According to rev-vdW-DF2, the band of the Si-O stretch of OH bonded to Si (the higher in wavenumber of 2 such; one mode per cell) at the reacting site after the step O-H* + HfCp(NMe2)3 → O-Hf(C5H5)(NMe2)2* + HNMe2 on α-cristobalite SiO2(101) with 4.9 single silanols per nm² (1.6 nm² cell) (remark: not checked against measurements; the product may have lower forms) has an IR intensity per cell from the dynamic dipole normal to the surface of 64 km/mol.